DFT results

Calculations on adsorbed CH3OH → adsorbed CH3O + adsorbed H on Ru(10-15) bearing 1.2 adsorbed chd per nm² (1.69 nm² cell, chd: 1,3-cyclohexadiene) with optB88-vdW//rev-vdW-DF2 (remark: the same calculation in rev-vdW-DF2 missed its lab check on clean surfaces' barriers; the clean surface's cell may differ in width) yield a transition-state destabilization relative to the clean surface, both energies referenced to the gas (positive = less stable) of 0.32 eV.
Calculations on the reaction Ir(cod)(Cp)* → Ir(cyclo[CCHCHCHCH])(cod)* + H* on Ir(211) precovered with 1.6 (Cp) per nm² (1.82 nm² cell, cod: 1,5-cyclooctadiene) with rev-vdW-DF2 (remark: this method missed its lab check on clean surfaces' barriers; the barrier may be far too high, as the path may not begin at the reactant's lowest pose; the clean surface was searched harder than the layer; the clean surface's value is doubtful; it binds differently on the clean surface) yield a transition-state destabilization relative to the clean surface, both energies referenced to the gas (positive = less stable) of 0.61 eV.
With optB88-vdW//rev-vdW-DF2, we obtain for the surface reaction CH3CH(CH3)OH_ads → CH3CH(CH3)O_ads + H_ads on Mo(110) with 5.3 × 10¹⁴ cm⁻² of preadsorbed Br (slab cell with a surface area of 1.12 nm²) (remark: the same calculation in rev-vdW-DF2 missed its lab check on clean surfaces' barriers) a transition-state destabilization relative to the clean surface, both energies referenced to the gas (positive = less stable) of 0.41 eV.
Calculations on O2(ad) → 2 O(ad) on the hfac-precovered Rh(211) surface, 1.7 hfac per nm² (1.78 nm² cell, hfac: hexafluoroacetylacetonate) with r²SCAN+rVV10//rev-vdW-DF2 (remark: the same calculation in rev-vdW-DF2 missed its lab check on clean surfaces' barriers; the layer has a lower arrangement that the search missed; the search may have missed a lower arrangement of the layer; the slab's lower magnetic state isn't used; the clean surface's cell may differ in width) yield a transition-state destabilization relative to the clean surface, both energies referenced to the gas (positive = less stable) of 0.20 eV.
With rev-vdW-DF2, we obtain for the SiH3CH3* → SiH2CH3* + H* step on Co/Si-terminated CoSi(100) carrying 3.2 preadsorbed N,N'-dimethylacetamidinate (Me-amd) ligands per nm² (1.56 nm² cell, Me-amd: N,N'-dimethylacetamidinate) (remark: this method missed its lab check on clean surfaces' barriers; the layer has a lower arrangement that the search missed; the clean surface's cell may differ in width) a transition-state destabilization relative to the clean surface, both energies referenced to the gas (positive = less stable) of 1.14 eV.
Calculations on the reaction AlH3(N(CH3)3)* → AlH2(N(CH3)3)* + H* on Al-terminated θ-CuAl2(001) precovered with 6.2 I per nm² (slab cell with a surface area of 1.46 nm²) with RPBE//rev-vdW-DF2 (remark: it binds differently on the clean surface) yield a transition-state destabilization relative to the clean surface, both energies referenced to the gas (positive = less stable) of 1.28 eV.